[r²SCAN] cubic SrTiO3 (Pm-3m) with Hf on 12.5% of the Ti sites (2.1×10²¹ cm⁻³), periodic array of neutral dopants, at the undoped r2SCAN lattice (remark: not checked against measurements; forms that distort the whole host were lower): average relative change in lattice parameter for an unconstrained cell = 0.668 %, (Δa/a)/N_dopant = 3.19 Å³, computed ΔE_g from dopant-induced strain only = -0.045 eV
[r²SCAN+rVV10] 2H-phase WS2 (P63/mmc) with 1% I-for-S substitution (dopant concentration 3.7×10²⁰ cm⁻³), bulk layered solid, periodic dopant array in the neutral charge state, lattice constrained to that of the undoped solid (r2SCAN+rVV10) (remark: not checked against measurements): average relative change in lattice parameter for an unconstrained cell = 0.183 %, eigenstrain along the c axis = 0.440 %, strain ⊥ c expected on cell optimisation = 0.055 %, (Δa/a)/N_dopant = 4.99 Å³, computed ΔE_g from dopant-induced strain only = 0.022 eV
[r²SCAN] Si3Ge (space group P-4m2) in which N replaces 0.521% of the Si atoms (1.9×10²⁰ cm⁻³), ordered alloy, periodic array of neutral dopants, site beside 4 Si, at the undoped r2SCAN lattice, site symmetry m (remark: not checked against measurements): average relative change in lattice parameter for an unconstrained cell = -0.114 %, eigenstrain along the c axis = -0.123 %, strain ⊥ c expected on cell optimisation = -0.109 %, (Δa/a)/N_dopant = -6.04 Å³, computed ΔE_g from dopant-induced strain only = -0.007 eV
[r²SCAN] 0.781 at.% Ti-substituted Si (Fd-3m, impurity density 3.9×10²⁰ cm⁻³), neutral dopants arranged periodically, cell fixed to the undoped r2SCAN cell: average relative change in lattice parameter for an unconstrained cell = 0.124 %, (Δa/a)/N_dopant = 3.20 Å³